Relaxed structures from a DFT study of Al(CH3)2 adsorbed on Al-terminated RuAl(100) precovered with 1.9 PF3 per nm²

They can include metastable forms and reference structures, such as a clean host or a free molecule. Learned potentials proposed many of the starting structures, and made any amorphous part.

A slab (Al49C2F6H6P2Ru36), relaxed in rev-vdW-DF2 with the first 48 atoms held:
101
Lattice="10.7907 0 0 -4.1503 9.9606 0 0 0 25" pbc="T T F"
Al 0 0 6
Al 4.15 0.83 6
Al 8.3 1.66 6
Al 1.66 2.49 6
Al 5.81 3.32 6
Al -0.83 4.15 6
Al 3.32 4.98 6
Al 7.471 5.81 6
Al 0.83 6.64 6
Al 4.98 7.471 6
Al -1.66 8.3 6
Al 2.49 9.131 6
Ru 2.075 0.415 7.496
Ru 6.225 1.245 7.496
Ru -0.415 2.075 7.496
Ru 3.735 2.905 7.496
Ru 7.886 3.735 7.496
Ru 1.245 4.565 7.496
Ru 5.395 5.395 7.496
Ru -1.245 6.225 7.496
Ru 2.905 7.056 7.496
Ru 7.055 7.886 7.496
Ru 0.415 8.716 7.496
Ru 4.565 9.546 7.496
Al 0 0 8.993
Al 4.15 0.83 8.993
Al 8.3 1.66 8.993
Al 1.66 2.49 8.993
Al 5.81 3.32 8.993
Al -0.83 4.15 8.993
Al 3.32 4.98 8.993
Al 7.471 5.81 8.993
Al 0.83 6.64 8.993
Al 4.98 7.471 8.993
Al -1.66 8.3 8.993
Al 2.49 9.131 8.993
Ru 2.075 0.415 10.489
Ru 6.225 1.245 10.489
Ru -0.415 2.075 10.489
Ru 3.735 2.905 10.489
Ru 7.886 3.735 10.489
Ru 1.245 4.565 10.489
Ru 5.395 5.395 10.489
Ru -1.245 6.225 10.489
Ru 2.905 7.056 10.489
Ru 7.055 7.886 10.489
Ru 0.415 8.716 10.489
Ru 4.565 9.546 10.489
Al -0.003 0.042 11.979
Al 4.148 0.825 11.966
Al 8.321 1.708 12.031
Al 1.628 2.479 11.984
Al 5.86 3.335 12.015
Al 3.326 4.99 11.966
Al 7.475 5.766 12.025
Al 0.812 6.622 11.958
Al 4.981 7.451 11.962
Al -1.652 8.293 11.972
Al 2.499 9.154 11.954
Al -0.871 4.113 12.051
Ru 3.726 2.907 13.423
Ru 7.052 7.912 13.428
Ru 2.062 0.413 13.512
Ru 6.224 1.283 13.523
Ru 1.258 4.542 13.501
Ru 5.394 5.386 13.531
Ru -1.273 6.195 13.537
Ru 2.904 7.063 13.465
Ru 0.421 8.717 13.465
Ru 4.595 9.529 13.486
Ru -0.382 2.074 13.647
Ru 7.852 3.774 14.116
Al 0.835 6.654 14.724
Al 2.487 9.132 14.739
Al 4.15 0.764 14.832
Al -1.591 8.308 14.846
Al 8.32 1.5 14.855
Al 1.785 2.475 14.932
Al 3.286 5.054 14.862
Al 4.908 7.454 14.853
Al -4.102 9.874 14.939
Al 5.565 3.307 14.99
Al -0.629 4.203 15.024
Al 7.378 6.065 14.977
F 4.12 0.907 16.647
Al 8.12 3.866 16.576
F 3.198 4.952 16.644
F -1.705 8.251 16.646
F 5.017 7.537 16.651
P 3.654 2.853 16.751
P 7.047 7.911 16.762
H 0.37 4.427 17.01
C -0.696 4.253 17.252
H -0.98 5.141 17.847
H -0.666 3.379 17.928
C 7.122 3.637 18.252
H 6.218 4.267 18.258
H 6.785 2.596 18.387
F 3.616 2.817 18.375
F 7.073 7.79 18.383
H 7.732 3.913 19.125

A slab (Al49C2F6H6P2Ru36), relaxed in rev-vdW-DF2 with the first 48 atoms held:
101
Lattice="10.7907 0 0 -4.1503 9.9606 0 0 0 25" pbc="T T F"
Al 0 0 6
Al 4.15 0.83 6
Al 8.3 1.66 6
Al 1.66 2.49 6
Al 5.81 3.32 6
Al -0.83 4.15 6
Al 3.32 4.98 6
Al 7.471 5.81 6
Al 0.83 6.64 6
Al 4.98 7.471 6
Al -1.66 8.3 6
Al 2.49 9.131 6
Ru 2.075 0.415 7.496
Ru 6.225 1.245 7.496
Ru -0.415 2.075 7.496
Ru 3.735 2.905 7.496
Ru 7.886 3.735 7.496
Ru 1.245 4.565 7.496
Ru 5.395 5.395 7.496
Ru -1.245 6.225 7.496
Ru 2.905 7.056 7.496
Ru 7.055 7.886 7.496
Ru 0.415 8.716 7.496
Ru 4.565 9.546 7.496
Al 0 0 8.993
Al 4.15 0.83 8.993
Al 8.3 1.66 8.993
Al 1.66 2.49 8.993
Al 5.81 3.32 8.993
Al -0.83 4.15 8.993
Al 3.32 4.98 8.993
Al 7.471 5.81 8.993
Al 0.83 6.64 8.993
Al 4.98 7.471 8.993
Al -1.66 8.3 8.993
Al 2.49 9.131 8.993
Ru 2.075 0.415 10.489
Ru 6.225 1.245 10.489
Ru -0.415 2.075 10.489
Ru 3.735 2.905 10.489
Ru 7.886 3.735 10.489
Ru 1.245 4.565 10.489
Ru 5.395 5.395 10.489
Ru -1.245 6.225 10.489
Ru 2.905 7.056 10.489
Ru 7.055 7.886 10.489
Ru 0.415 8.716 10.489
Ru 4.565 9.546 10.489
Al 0.004 0.032 11.974
Al 4.167 0.828 11.964
Al 8.312 1.713 12.041
Al 1.632 2.487 11.975
Al 5.861 3.347 12.032
Al -0.87 4.126 12.033
Al 3.328 4.994 11.974
Al 7.465 5.77 12.018
Al 0.826 6.623 11.96
Al 4.99 7.444 11.967
Al -1.668 8.282 11.958
Al 2.484 9.147 11.967
Ru 3.729 2.91 13.427
Ru 4.578 9.532 13.436
Ru 2.085 0.425 13.482
Ru 6.238 1.266 13.533
Ru 1.261 4.548 13.5
Ru -1.263 6.173 13.54
Ru 2.929 7.073 13.485
Ru 7.035 7.916 13.482
Ru 0.407 8.704 13.464
Ru -0.402 2.086 13.588
Ru 5.372 5.398 13.573
Ru 7.861 3.686 14.12
Al 0.847 6.65 14.731
Al -1.657 8.298 14.74
Al 4.157 0.76 14.822
Al 7.4 5.97 14.847
Al 2.424 9.111 14.83
Al 0.099 0.027 14.897
Al 1.769 2.485 14.898
Al 3.272 5.074 14.901
Al 4.956 7.56 14.912
Al 8.351 1.401 14.995
Al 5.564 3.272 14.999
Al -0.622 4.151 15.021
F 4.065 0.894 16.645
Al 8.136 3.758 16.576
F 2.573 9.113 16.65
F 3.198 4.978 16.672
F 6.654 9.921 16.673
P 3.637 2.813 16.76
P 4.523 9.489 16.773
H 0.396 4.271 17.01
C -0.673 4.12 17.251
H -0.662 3.209 17.879
H -0.927 4.979 17.896
C 7.108 3.69 18.249
H 6.219 4.339 18.215
F 3.604 2.749 18.384
H 6.747 2.664 18.432
F 4.454 9.585 18.394
H 7.718 3.988 19.116

A slab (Al49C2F6H6P2Ru36), relaxed in rev-vdW-DF2 with the first 48 atoms held:
101
Lattice="10.7907 0 0 -4.1503 9.9606 0 0 0 25" pbc="T T F"
Al 0 0 6
Al 4.15 0.83 6
Al 8.3 1.66 6
Al 1.66 2.49 6
Al 5.81 3.32 6
Al -0.83 4.15 6
Al 3.32 4.98 6
Al 7.471 5.81 6
Al 0.83 6.64 6
Al 4.98 7.471 6
Al -1.66 8.3 6
Al 2.49 9.131 6
Ru 2.075 0.415 7.496
Ru 6.225 1.245 7.496
Ru -0.415 2.075 7.496
Ru 3.735 2.905 7.496
Ru 7.886 3.735 7.496
Ru 1.245 4.565 7.496
Ru 5.395 5.395 7.496
Ru -1.245 6.225 7.496
Ru 2.905 7.056 7.496
Ru 7.055 7.886 7.496
Ru 0.415 8.716 7.496
Ru 4.565 9.546 7.496
Al 0 0 8.993
Al 4.15 0.83 8.993
Al 8.3 1.66 8.993
Al 1.66 2.49 8.993
Al 5.81 3.32 8.993
Al -0.83 4.15 8.993
Al 3.32 4.98 8.993
Al 7.471 5.81 8.993
Al 0.83 6.64 8.993
Al 4.98 7.471 8.993
Al -1.66 8.3 8.993
Al 2.49 9.131 8.993
Ru 2.075 0.415 10.489
Ru 6.225 1.245 10.489
Ru -0.415 2.075 10.489
Ru 3.735 2.905 10.489
Ru 7.886 3.735 10.489
Ru 1.245 4.565 10.489
Ru 5.395 5.395 10.489
Ru -1.245 6.225 10.489
Ru 2.905 7.056 10.489
Ru 7.055 7.886 10.489
Ru 0.415 8.716 10.489
Ru 4.565 9.546 10.489
Al 0.04 0.024 12.033
Al 4.1 0.803 12.032
Al 8.328 1.663 11.975
Al 1.649 2.437 12.041
Al 5.793 3.323 11.964
Al -0.834 4.119 11.974
Al 3.326 4.964 11.967
Al 7.478 5.829 11.958
Al 0.821 6.667 11.968
Al 4.984 7.488 11.96
Al -1.655 8.341 12.018
Al 2.482 9.117 11.974
Ru 6.232 1.241 13.427
Ru 1.233 4.579 13.436
Ru 3.723 2.885 13.533
Ru 7.876 3.725 13.481
Ru 5.403 5.408 13.464
Ru -1.224 6.195 13.482
Ru 2.882 7.038 13.486
Ru 7.073 7.938 13.541
Ru 4.549 9.563 13.5
Ru -0.428 2.065 13.587
Ru 0.439 8.713 13.573
Ru 2.1 0.464 14.12
Al 7.468 5.813 14.74
Al 4.963 7.461 14.732
Al 5.804 3.391 14.822
Al 3.386 4.999 14.83
Al -1.589 8.14 14.847
Al 8.192 1.665 14.898
Al -0.929 4.123 14.897
Al 0.854 6.551 14.912
Al 2.539 9.038 14.901
Al 10.582 0 15.021
Al 4.396 0.879 14.999
Al 1.609 2.749 14.995
Al 1.826 0.389 16.576
F 5.9 3.259 16.645
F 3.237 4.995 16.65
F -0.844 4.187 16.673
F 2.613 9.135 16.672
P 6.326 1.339 16.76
P 1.289 4.619 16.773
H 5.413 9.856 17.011
C 10.634 0.037 17.252
H -0.16 0.949 17.879
H 6.73 9.137 17.897
C 2.854 0.443 18.248
H -0.395 9.773 18.201
F 6.364 1.404 18.384
F 1.36 4.515 18.394
H 3.194 1.472 18.452
H 2.25 0.114 19.108

A slab (Al49C2F6H6P2Ru36), relaxed in rev-vdW-DF2 with the first 48 atoms held:
101
Lattice="10.7907 0 0 -4.1503 9.9606 0 0 0 25" pbc="T T F"
Al 0 0 6
Al 4.15 0.83 6
Al 8.3 1.66 6
Al 1.66 2.49 6
Al 5.81 3.32 6
Al -0.83 4.15 6
Al 3.32 4.98 6
Al 7.471 5.81 6
Al 0.83 6.64 6
Al 4.98 7.471 6
Al -1.66 8.3 6
Al 2.49 9.131 6
Ru 2.075 0.415 7.496
Ru 6.225 1.245 7.496
Ru -0.415 2.075 7.496
Ru 3.735 2.905 7.496
Ru 7.886 3.735 7.496
Ru 1.245 4.565 7.496
Ru 5.395 5.395 7.496
Ru -1.245 6.225 7.496
Ru 2.905 7.056 7.496
Ru 7.055 7.886 7.496
Ru 0.415 8.716 7.496
Ru 4.565 9.546 7.496
Al 0 0 8.993
Al 4.15 0.83 8.993
Al 8.3 1.66 8.993
Al 1.66 2.49 8.993
Al 5.81 3.32 8.993
Al -0.83 4.15 8.993
Al 3.32 4.98 8.993
Al 7.471 5.81 8.993
Al 0.83 6.64 8.993
Al 4.98 7.471 8.993
Al -1.66 8.3 8.993
Al 2.49 9.131 8.993
Ru 2.075 0.415 10.489
Ru 6.225 1.245 10.489
Ru -0.415 2.075 10.489
Ru 3.735 2.905 10.489
Ru 7.886 3.735 10.489
Ru 1.245 4.565 10.489
Ru 5.395 5.395 10.489
Ru -1.245 6.225 10.489
Ru 2.905 7.056 10.489
Ru 7.055 7.886 10.489
Ru 0.415 8.716 10.489
Ru 4.565 9.546 10.489
Al 4.138 0.843 11.976
Al 8.315 1.688 11.967
Al 1.645 2.467 11.99
Al 5.822 3.349 12.001
Al -0.846 4.154 11.992
Al 3.336 4.968 11.974
Al 7.455 5.809 12.022
Al 0.813 6.646 11.977
Al 5.011 7.468 11.989
Al -1.68 8.29 11.998
Al 2.486 9.109 11.952
Al -4.127 9.955 11.998
Ru 6.248 1.243 13.442
Ru 1.245 4.555 13.449
Ru 2.1 0.413 13.541
Ru 3.726 2.906 13.518
Ru 2.908 7.022 13.495
Ru 0.431 8.742 13.483
Ru 4.54 9.567 13.453
Ru -0.45 2.094 13.562
Ru 7.917 3.715 13.581
Ru 5.364 5.407 13.565
Ru -1.256 6.221 13.553
Ru 7.085 7.872 13.67
Al 10.713 0.053 14.812
Al 0.823 6.698 14.835
Al 4.912 7.512 14.838
Al 2.495 9.056 14.823
Al 4.263 0.859 14.899
Al 1.681 2.417 14.89
Al 5.766 3.357 14.874
Al 3.219 4.95 14.924
Al 7.479 5.683 14.933
Al -1.516 8.365 14.882
Al 8.204 1.639 14.957
Al -0.722 4.179 14.953
Al 7.237 7.8 16.374
F 0.813 6.599 16.638
F 2.479 9.181 16.642
F 1.626 2.516 16.682
F 5.751 3.275 16.657
P 6.224 1.155 16.763
P 1.204 4.573 16.768
H 7.043 4.895 17.038
H -0.816 8.379 17.122
C 7.461 5.902 17.204
C -1.884 8.645 17.25
H -1.952 9.738 17.345
H -2.293 5.79 17.558
H 6.848 6.227 18.071
H -2.097 8.209 18.247
F 6.202 1.102 18.388
F 1.111 4.589 18.392

A slab (Al48F6P2Ru36), relaxed in rev-vdW-DF2 with the first 48 atoms held:
92
Lattice="10.7907 0 0 -4.1503 9.9606 0 0 0 25" pbc="T T F"
Al 0 0 6
Al 4.15 0.83 6
Al 8.3 1.66 6
Al 1.66 2.49 6
Al 5.81 3.32 6
Al -0.83 4.15 6
Al 3.32 4.98 6
Al 7.471 5.81 6
Al 0.83 6.64 6
Al 4.98 7.471 6
Al -1.66 8.3 6
Al 2.49 9.131 6
Ru 2.075 0.415 7.496
Ru 6.225 1.245 7.496
Ru -0.415 2.075 7.496
Ru 3.735 2.905 7.496
Ru 7.886 3.735 7.496
Ru 1.245 4.565 7.496
Ru 5.395 5.395 7.496
Ru -1.245 6.225 7.496
Ru 2.905 7.056 7.496
Ru 7.055 7.886 7.496
Ru 0.415 8.716 7.496
Ru 4.565 9.546 7.496
Al 0 0 8.993
Al 4.15 0.83 8.993
Al 8.3 1.66 8.993
Al 1.66 2.49 8.993
Al 5.81 3.32 8.993
Al -0.83 4.15 8.993
Al 3.32 4.98 8.993
Al 7.471 5.81 8.993
Al 0.83 6.64 8.993
Al 4.98 7.471 8.993
Al -1.66 8.3 8.993
Al 2.49 9.131 8.993
Ru 2.075 0.415 10.489
Ru 6.225 1.245 10.489
Ru -0.415 2.075 10.489
Ru 3.735 2.905 10.489
Ru 7.886 3.735 10.489
Ru 1.245 4.565 10.489
Ru 5.395 5.395 10.489
Ru -1.245 6.225 10.489
Ru 2.905 7.056 10.489
Ru 7.055 7.886 10.489
Ru 0.415 8.716 10.489
Ru 4.565 9.546 10.489
Al -0.002 0.026 11.991
Al 4.148 0.822 11.976
Al 8.324 1.695 12.013
Al 1.635 2.482 11.991
Al 5.836 3.328 11.991
Al -0.853 4.115 12.013
Al 3.323 4.989 11.976
Al 7.473 5.784 11.991
Al 0.817 6.621 11.962
Al 4.974 7.465 11.976
Al -1.653 8.306 11.976
Al 2.503 9.15 11.962
Ru 3.736 2.905 13.445
Ru 7.055 7.886 13.445
Ru 2.066 0.421 13.533
Ru 6.221 1.273 13.525
Ru 1.249 4.537 13.525
Ru 5.405 5.389 13.531
Ru -1.272 6.218 13.525
Ru 2.896 7.061 13.482
Ru 0.424 8.71 13.482
Ru 4.593 9.552 13.525
Ru -0.368 2.044 13.659
Ru 7.839 3.766 13.659
Al 8.289 1.643 14.83
Al -0.818 4.167 14.83
Al 0.828 6.637 14.754
Al 2.492 9.134 14.754
Al 4.161 0.764 14.859
Al 3.31 5.047 14.855
Al 4.914 7.454 14.859
Al -1.596 8.316 14.855
Al 1.794 2.489 14.97
Al 5.678 3.322 14.97
Al 7.418 5.932 14.97
Al -4.098 9.838 14.97
F 4.181 0.884 16.647
F 3.296 4.92 16.648
F 5.016 7.517 16.647
F -1.707 8.252 16.649
P 3.736 2.912 16.758
P 7.059 7.887 16.758
F 3.737 2.917 18.376
F 7.061 7.889 18.377
